| formula | symmetry | case | method | change in volume [%] |
|---|---|---|---|---|
| yttrium tungsten oxide (YWO4) | I41/a | at a pressure of 9 GPa | DFT-r2SCAN | -6.138 |